Calculated properties

Task: estimate the r²SCAN result for Mg2Sb2Sr (I4/mmm, tetragonal).
Answer: median photon energy of the optical transitions 3.454 eV

Q: What does mBJ give for RbK2OCl (P4/mbm)?
A: The median photon energy of the optical transitions is 12.34 eV.